First-principles data

TiZrPb₂O₆ in I4mm, no. 107, F(O) (site 2 of 3), F doping level: 16.7% by PBEsol (remark: doubtful: the moment doesn't fit the electron count, so bands are partly filled on this k-mesh) -> net spin magnetic moment per cell 0.861 μ_B, maximum local spin moment 0.379 μ_B
Hg2Zn3SeTe4 in Imm2 by LDA -> modulus of rigidity (Hill average) 19.66 GPa, Young's modulus E in the Hill approximation 52.65 GPa
Na₃BN₂ in P2₁/c, no. 14, Ge(B), substituted fraction x = 1/4 by PBE+D3(BJ) -> net spin magnetic moment per cell 0.999 μ_B, maximum local spin moment 0.350 μ_B
GaAgNBr(112̄0) surface in R3m, no. 160, 10.0 Å thick film by r2SCAN+D3(BJ)-ATM+SOC -> theoretical direct band gap 0.949 eV
CsLaNF in R3m by PBE -> incompressibility 49 GPa
Ag3In in P-3m1, neutral In vacancy, 36-atom cell, Ag-rich by SevenNet-l3i5 (machine-learned potential) -> defect formation enthalpy ΔH_f 0.22 eV
wurtzite ZnO(101̄0) surface in P6₃mc, no. 186, 5.6 Å thick film by PBEsol -> surface energy γ 0.93 J/m2
InGaS2 in Pmn21, (100) surface, 5.7 Å film by PBEsol -> ionization potential (IP) 5.72 eV
Cd₂Au₃(001) surface in C2/m, no. 12, 14.2 Å thick film by PBEsol (remark: doubtful: the k-mesh, or the interpolation on it, may be too coarse) -> DOS within ~0.2 eV of E_F 0.259 states/eV per atom
ZnSiP₂(112̄0) surface in P3m1, no. 156, 5.6 Å thick film by PBE (remark: doubtful) -> DOS within ~0.2 eV of E_F 0.297 states/eV per atom
HfSiSn₂O₈ in Immm, no. 71 by r2SCAN (remark: doubtful: it includes the strain energy of another functional's geometry) -> ΔH_mix relative to HfSnO₄ (Cmmm) and SiSnO₄ (Cmmm) 40.27 meV/atom
W3MoSi8 in P2/m, Hf substituting for W (site 1 of 2), 1 in 6 by PBEsol -> energy of substitution 0.43 eV
GeBi₂Se₂Te₂ in R3m, no. 160 by LDA (remark: doubtful: the gap is so narrow that the bands may be inverted) -> hole effective mass (harmonic mean over directions) 0.220 mₑ
hcp Fe(112̄0) surface in P6₃/mmc, no. 194, 7.3 Å thick film by MS2 (remark: doubtful) -> DOS within ~0.2 eV of E_F 1.674 states/eV per atom
NiMo in P4/mmm, no. 123, ε_biaxial = +1.6%, strain plane (001) by PBEsol -> DOS within ~0.4 eV of E_F 1.011 states/eV per atom
TiZrN in Pmn2₁, no. 31 by RPBE (remark: doubtful: it includes the strain energy of another functional's geometry) -> formation enthalpy -1.12 eV per atom